{"compound": "orthorhombic PbGe₂SeTe₂", "space_group": "Immm", "method": "GGA-PBEsol", "remark": "doubtful: the gap is so narrow that the bands may be inverted", "hole effective mass (harmonic mean over directions) [m_0]": 0.058}
{"compound": "orthorhombic Ba₂ScNbO₆", "space_group": "Amm2", "system": "(010)-plane biaxial strain: -3%", "method": "GGA-PBEsol", "remark": "doubtful", "⟨ε_∞⟩": 5.271, "n_∞ (orientational average)": 2.296}
{"compound": "MnZn2InN", "space_group": "P4/mmm", "method": "MACE-MPA-0 (machine-learned potential)", "elastic stiffness coefficient c44 [GPa]": 20.01, "Voigt-Reuss-Hill Poisson ratio ν_VRH": 0.389, "polycrystalline longitudinal sound velocity [km s⁻¹]": 4.038, "aggregate shear-wave velocity V_S [km s⁻¹]": 1.721, "Debye temperature from elastic wave velocities [K]": 235.4}
{"compound": "rhombohedral LiZn₄As₃", "space_group": "R3̄m", "method": "HSE", "computed band gap E_g [eV]": 0.6}